monoclinic ordered Si$_{2.5}$Ge$_{0.5}$C$_2$ (No. 8) by PBE -> mean distance from Si to its nearest neighbour 1.999 Å, mean distance from Ge to its nearest neighbour 2.022 Å